{"formula": "In2S2Se", "case": "sheet", "xc": "PBEsol+D3(BJ)", "EA [eV]": 5.89}
{"formula": "MgZn2Se2Te", "sg": "Imm2", "case": "(100)-oriented surface, 4.1 Å film", "xc": "LDA", "EA [eV]": 3.29}
{"formula": "KTlI2", "sg": "R-3m", "case": "(11-20)-oriented surface, 7.4 Å film", "xc": "PBEsol", "EA [eV]": 2.51}
{"formula": "Ag2CdGeSe3Te", "sg": "Cm", "case": "(010) surface, 4.2 Å film", "xc": "HISS", "EA [eV]": 3.66}
{"formula": "Lu2ZrO5", "case": "(001)-oriented film, about 11 Å thick (on the ordered crystal's own axes)", "xc": "HSE06", "EA [eV]": 1.08}
{"formula": "ordered In0.5Al0.375Ga0.125S0.75Se0.25", "case": "nanosheet", "xc": "TPSS", "remark": "doubtful", "EA [eV]": 4.12}
{"formula": "Ga2Al2NP3", "sg": "P3m1", "case": "(11-20)-oriented surface, 3.7 Å film", "xc": "SCAN+rVV10", "EA [eV]": 3.47}
{"formula": "Sc4GeO8", "sg": "C2/m", "case": "(110)-oriented surface, 8.9 Å film", "xc": "PBEsol", "EA [eV]": 1.87}